Calculated properties

formula	space group	system	functional	c-axis lattice thermal conductivity at 300 K from the Boltzmann transport equation with r2SCAN [W m⁻¹ K⁻¹]
Li1 O6 Sc1 Ti2	R3, #146	temperature: 300	r2SCAN	4.93
alpha-ruthenium tetraphosphide	-	temperature: 300	r2SCAN	25.00